formula	space group	system	functional	result
cesium lanthanum yttrium sulfide Cs3LaY2S6	Cm	-	HSE06	calculated minimum vertical band gap 3.610 eV
Hf2Mn3Ga intermetallic	R-3m	+0.5% biaxial strain in the (0001) plane	r2SCAN	lowest optical-branch frequency at the BZ center (negative for an imaginary mode) 108.0 cm^-1